DFT results

| compound | symmetry | system | theory | substitution energy [eV] |
|---|---|---|---|---|
| V2GaC | P6_3/mmc | Cl-for-C substitution, 1 of 8 replaced | SevenNet-0 (machine-learned potential) | 3.3 |